Calculated properties

Compound & Symmetry & System & Theory & Remark & Result \\
\hline
Ga4TeSe3 & P3m1, No. 156 & -2% (0001) biaxial strain & PBE+D3(BJ) & - & lattice constant a 3.776 Å; c-axis length 16.28 Å; volumetric mass density 5.314 g/cm3; average nearest-neighbour interatomic distance 2.473 Å; min. Se–1NN distance 2.475 Å; largest Se–ligand distance in the first coordination shell 2.478 Å \\
LaBiSc2O6 & P-3m1, No. 164 & - & DFT (PBE) & doubtful: it includes the strain energy of another functional's geometry & heat of formation -2.90 eV atom⁻¹ \\
MgV2O4 & Imma & +3% shear strain between [100] and [001] & PET-OMat-S (machine-learned potential) & - & strain energy E_s 3.312 meV per atom; shear stress τ 2.869 GPa \\
manganese diiodide (MnI2) & C2/m, No. 12 & +0.8% [010] uniaxial strain & rev-vdW-DF2 & - & magnetic moment per atom 0.00 Bohr magnetons per atom \\
TiTa2Si6 & C222 & -3% uniaxial strain along [010] & DFT (PBE) & - & average volume per atom 14.2 A^3/atom \\
ZnPb3 & Fm-3m, No. 225 & - & r2SCAN meta-GGA & - & density of states N(E) averaged over approximately E_F ± 0.2 eV 0.442 states/eV per atom; Fermi-surface average of v_F 11.33 10⁵ m/s \\
K2TlScBr6 & Fm-3m & at 8 GPa & DFT (PBEsol) & - & CBM effective mass 0.77 m_0 \\
Cd3SeTe2 & P3m1 & at 6 GPa & PET-MAD-S 1.6 (machine-learned potential) & - & average volume per atom 29.5 A^3/atom \\
CdSnSb2 & R3m, No. 160 & +1.5% axial strain along [1-100] at fixed cross-section & DFT (PBEsol) & - & average nearest-neighbour interatomic distance 2.796 Å; min. Sb–1NN distance 2.747 Å; largest Sb–ligand distance in the first coordination shell 2.941 Å \\
Ta3WC4 & P2/m, No. 10 & - & PW91 & doubtful: it includes the strain energy of another functional's geometry & energy relative to the C2/m ordering with 42% unlike pairs 1.338 meV per atom \\
BaPb2Sn3O9 & P4/mmm, No. 123 & - & HSEsol & - & calculated band gap E_g 2.35 eV \\
InGaAlP3 & Imm2 & +2% biaxial strain in the (001) plane & DFT (PBEsol) & - & total (electronic + ionic) dielectric constant 12.8 \\
monoclinic tungstic oxide & P21/c, No. 14 & -1.6% (001) biaxial strain & DFT (PBEsol) & doubtful & hole conductivity effective mass (directional harmonic mean) 1.768 m_0 \\
HfZrSiN3 & P3m1, No. 156 & - & DFT-LDA & - & average volume per atom 10.0 A^3/atom \\
SnGeBi2Te5 & Cm & +3.6% uniaxial strain along [100] & DFT (PBEsol) & - & strain energy E_s 6.287 meV per atom; uniaxial stress σ (positive in tension) 1.712 GPa \\
Co4GeSi3 & R3, No. 146 & at a pressure of 16 GPa & DFT-LDA & - & lattice constant a 6.096 Å; c-axis length 7.515 Å; volumetric mass density 8.087 g/cm3; average nearest-neighbour interatomic distance 2.265 Å; min. Co–1NN distance 2.255 Å; largest Co–ligand distance in the first coordination shell 2.687 Å \\
CaIrO3-type gallia & Cmcm, No. 63 & - & PBEsol+D3 & doubtful: it includes the strain energy of another functional's geometry & ΔE (vs. C2/m phase) 169.3 meV per atom \\
Mg5Cd3Te8 & P222 & - & WC & - & calculated band gap E_g 1.77 eV \\
germanium monoselenide (GeSe) & - & ultrathin sheet, biaxial strain ε_∥ = -3% & HSE06 hybrid DFT & - & electron affinity χ 3.12 eV \\
Fe2Co3Pt3 & P-4m2, No. 115 & +4.5% shear, axes [001] and [100] & DFT (PBE) & - & calculated band gap E_g 0.00 eV \\
Ga2Al2N3As & P3m1 & -1% uniaxial strain along [11-20] & CHGNet 0.3.0 (machine-learned potential) & - & average volume per atom 13.4 A^3/atom \\
β-germanium(IV) bromide & - & +3% (001) biaxial strain & rev-vdW-DF2 & - & strain energy E_s 2.365 meV per atom; mean biaxial stress (tension positive) 0.337 GPa \\
TaNbSb2 & Imm2, No. 44 & - & SevenNet-l3i5 (machine-learned potential) & doubtful: it relaxed to a cell whose proportions differ from the given one's by over 8% & G_Hill 28.91 GPa; aggregate Young's modulus Y (VRH) 80.55 GPa; VRH Poisson's ratio 0.393; longitudinal wave speed c_L in a polycrystal 4.031 km/s; transverse elastic wave velocity in the polycrystal 1.692 km/s; θ_D^el 205.6 K \\
Ti2Nb3CN4 & Immm, No. 71 & - & LAK & - & calculated band gap E_g 0.00 eV \\